Ta4VC5 [Immm, orthorhombic], (010) surface, 4.4 Å thick; PBEsol; density of states within about 0.2 eV of the Fermi level 0.405 states/eV per atom
CuCrS2 [R3m], Ni substituting for Cu, 1 in 7; PBEsol; net spin moment of the cell 20 μB; largest spin moment on one atom 2.796 μB
SnGa4Se7 [Pc, monoclinic], neutral Sn antisite on the Se site (Sn_{Se}) (site 6 of 7), 24-atom supercell, elemental reference states; WC (remark: doubtful: it includes the strain energy of another functional's geometry); defect formation energy 1.9 eV
Ge3Si3N8 [R3, rhombohedral], neutral vacant N site (Va_{N}) (next to 3 Si), simulation box of 28 atoms; PBE; mean outward shift of the defect site's first shell of neighbours 0.009 Å; largest shift of a host atom 0.127 Å
CuSnO2 [P4/nmm, tetragonal]; PBEsol; density of states within about 0.2 eV of the Fermi level 0.326 states/eV per atom
BaAg2S2 [P-3m1, trigonal], (11-20) surface, 8.8 Å thick; PBE; electron affinity 3.0 eV
RuNi3 [Pmmn, orthorhombic]; PBEsol; volume 11 Å³/atom
In2GaP3 [Imm2, orthorhombic]; rSCAN; computed band gap 1.3 eV